Computed values

Task: estimate the r²SCAN+rVV10 result for the etch step *Al + *OH + HF(g) + HF(g) → *Al-F + HF(g) + H2O(g) (HF turning OH into H2O, with a second HF as the proton's relay) on OH-covered amorphous Al2O3 (7.2 nm⁻²) (1.11 nm² cell) (remark: one patch of a glass that a learned potential made; the surface is metastable, as it has a lower form).
Answer: Al-F distance of the newly formed bond in the product 1.66 Å

Q: What does r²SCAN+rVV10 give for the etch step *AlF + *N + HF(g) + H2O(g) → *AlF-F + *N-H + H2O(g) (HF splitting its H-F bond over AlF and N, with H2O as the proton's relay) on AlN(10-10), with one F on each top Al and one H on each top N (0.93 nm² cell)?
A: The product Al-F bond length (new bond) is 1.91 Å and the product N-H bond length (new bond) is 1.03 Å.